| Crystal | Symmetry | System | Theory | Energy relative to the unstrained structure [meV atom⁻¹] | Tension-positive uniaxial stress [GPa] |
|---|---|---|---|---|---|
| W2S3Se | #156 | +1% uniaxial strain parallel to [11-20] | LDA | 1.273 | 2.273 |